## Al substituting for Ge at the NiGe(101)/Ge(111) interface, 2D concentration of 1.79×10¹⁴ atoms per cm²
r2SCAN results
remark: an idealized interface; this method failed its lab check
substitutional impurity energy in the bulk of the germanium, referenced to the principal interfacial site: 1.02 eV
relative energy ΔE (Ge site, Ge atomic layer 6, main interface site = 0): 0.97 eV
solute energy relative to the main interface site (Ge site, third atomic layer on the Ge side): 0.86 eV
total energy with the impurity replacing Ge in the first atomic layer of Ge minus that with it at the main interface site: 0.65 eV
energy on the Ge site in the first atomic layer of NiGe relative to the main interface site: 0.09 eV
E(Ge site, 2nd NiGe atomic layer) − E(main interface site): 0.13 eV